Calculated properties

Task: estimate the HSE06 on r2SCAN geometries result for a Ga atom (bonded to 4 O; 3.65 Å from the defect) at an O vacancy (charge 0; the missing O was bonded to 3 Ga; nearest metals Ga at 1.5 Å, Ga at 1.7 Å, Ga at 1.9 Å, Ga at 3.6 Å and Ga at 3.6 Å) in amorphous In-Ga oxide (In:Ga = 1:5) (remark: such values missed their lab check; a learned potential made the glass).
Answer: quadrupole coupling C_Q of ⁷¹Ga 19.1 MHz

Q: What does HSE06 on r2SCAN geometries give for a Ga atom (bonded to 4 O at 1.78 to 1.84 Å) in amorphous indium-gallium oxide (1:2 In:Ga) (defect-free quenched configuration #3) (remark: such values missed their lab check; a learned potential made the glass)?
A: The quadrupole coupling C_Q of ⁷¹Ga is -19.1 MHz.

Task: estimate the r²SCAN result for a Ga atom (neighbours O at 1.86, 1.88, 1.95 and 2.17 Å; H at 1.67 Å; nearest metal Ga at 2.94 Å; 1.67 Å from the defect) at an O vacancy holding one H (charge -1; as H on metal; the missing O was bonded to 3 Ga; nearest metals Ga at 1.9 Å, Ga at 2.0 Å, Ga at 2.2 Å, Ga at 3.0 Å and Ga at 3.2 Å) in Ga2O3 in the amorphous phase (remark: such values missed their lab check; a learned potential made the glass; metals trap two of the electrons).
Answer: quadrupole coupling C_Q of ⁷¹Ga -14.7 MHz and field-gradient asymmetry η 0.72

Q: What does LAK on r2SCAN geometries give for a Ga atom (bonded to 5 O; 2.36 Å from the defect) at an O vacancy with one H 4.1 Å away (charge -1; as H on metal; the missing O was bonded to 1 In and 2 Ga; the metals nearest to the vacant site are In at 1.6 Å, In at 1.6 Å, In at 2.9 Å, In at 3.2 Å and Ga at 3.5 Å) in amorphous indium-gallium oxide (2:1 In:Ga) (remark: such values missed their lab check; a learned potential made the glass; metals trap two of the electrons, and in HSE06 such forms are almost never as stable as charge +1)?
A: The quadrupole coupling C_Q of ⁷¹Ga is 18.6 MHz.

Q: What does r²SCAN give for a Ga atom (bonded to 4 O; 3.73 Å from the defect) at an O vacancy (charge +2; the missing O was bonded to 2 Ga and 1 Zn; nearest metals Ga at 2.0 Å, Ga at 2.3 Å, Ga at 2.6 Å, Zn at 2.7 Å and In at 3.4 Å) in non-crystalline In–Ga–Zn oxide with [In]:[Ga]:[Zn] = 1:4:1 (remark: such values missed their lab check; a learned potential made the glass; includes a lasting rearrangement of the glass)?
A: The quadrupole coupling C_Q of ⁷¹Ga is 11.4 MHz and the field-gradient asymmetry η is 0.64.

Q: What does HSE06 on r2SCAN geometries give for a Ga atom (bonded to 4 O; 3.46 Å from the defect) at interstitial H (charge +1; as a hydroxyl; nearest metals Ga at 2.4 Å, Ga at 2.5 Å, Zn at 2.5 Å, Ga at 2.6 Å and Ga at 3.4 Å) in amorphous gallium-zinc oxide (2:1 Ga:Zn) (remark: such values missed their lab check; a learned potential made the glass; includes a lasting rearrangement of the glass)?
A: The quadrupole coupling C_Q of ⁷¹Ga is 20.1 MHz.

Task: estimate the r²SCAN result for a Ga atom (bonded to 4 O; 2.82 Å from the defect) at an O vacancy (charge 0; the missing O was bonded to 3 Ga and 1 Zn; nearest metals Ga at 1.4 Å, Ga at 1.8 Å, Zn at 2.6 Å, Ga at 2.8 Å and Ga at 3.5 Å) in amorphous Ga-Zn oxide (Ga:Zn = 5:1) (remark: such values missed their lab check; a learned potential made the glass; includes a lasting rearrangement of the glass).
Answer: quadrupole coupling C_Q of ⁷¹Ga 23.5 MHz and field-gradient asymmetry η 0.42

Q: What does HSE06 on r2SCAN geometries give for a Ga atom (with a share of the trapped electrons; neighbours O at 1.94, 1.94 and 1.96 Å; nearest metal Zn at 2.41 Å; 3.87 Å from the defect) at interstitial H (charge -1; as a hydroxyl; nearest metals Zn at 2.4 Å, Ga at 2.5 Å, Ga at 2.6 Å, Zn at 2.6 Å and Ga at 2.9 Å) in amorphous gallium-zinc oxide (1:1 Ga:Zn) (remark: such values missed their lab check; a learned potential made the glass; metals trap two of the electrons)?
A: The quadrupole coupling C_Q of ⁷¹Ga is -26.5 MHz and the field-gradient asymmetry η is 0.70.

Task: estimate the HSE06 on r2SCAN geometries result for a Ga atom (bonded to 4 O at 1.84 to 1.90 Å) in non-crystalline In–Ga–Zn oxide with [In]:[Ga]:[Zn] = 2:1:3 (defect-free quenched configuration #5) (remark: such values missed their lab check; a learned potential made the glass).
Answer: quadrupole coupling C_Q of ⁷¹Ga -12.8 MHz

Task: estimate the r²SCAN result for a Ga atom (bonded to 4 O; 3.09 Å from the defect) at an O vacancy (charge +2; the missing O was bonded to 3 In; nearest metals In at 2.5 Å, In at 2.6 Å, In at 2.9 Å, Ga at 3.1 Å and In at 3.2 Å) in amorphous indium-gallium oxide (3:1 In:Ga) (remark: such values missed their lab check; a learned potential made the glass; includes a lasting rearrangement of the glass).
Answer: quadrupole coupling C_Q of ⁷¹Ga 25.2 MHz and field-gradient asymmetry η 0.49

Q: What does r²SCAN give for a Ga atom (bonded to 6 O; 3.08 Å from the defect) at interstitial H (charge -1; as a hydroxyl; nearest metals Ga at 2.5 Å, In at 2.5 Å, In at 2.7 Å, In at 2.7 Å and In at 2.8 Å) in amorphous In-Ga oxide (In:Ga = 1:1) (remark: such values missed their lab check; a learned potential made the glass; it may ionize in a larger cell; metals trap two of the electrons, and in HSE06 such forms are almost never as stable as charge +1; includes a lasting rearrangement of the glass)?
A: The quadrupole coupling C_Q of ⁷¹Ga is -12.6 MHz and the field-gradient asymmetry η is 0.43.

Q: What does r²SCAN give for a Ga atom (bonded to 4 O; 3.80 Å from the defect) (the higher in coupling of 2 such) at an O vacancy with one H 3.9 Å away (charge -1; as H on metal; the missing O was bonded to 4 Zn; the metals nearest to the vacant site are Zn at 1.6 Å, Zn at 1.8 Å, Zn at 1.9 Å, Zn at 2.1 Å and Zn at 2.9 Å) in amorphous gallium-zinc oxide (1:2 Ga:Zn) (remark: such values missed their lab check; a learned potential made the glass; it may ionize in a larger cell; metals trap two of the electrons, and in HSE06 such forms are almost never as stable as charge +1)?
A: The quadrupole coupling C_Q of ⁷¹Ga is 13.5 MHz and the field-gradient asymmetry η is 0.23.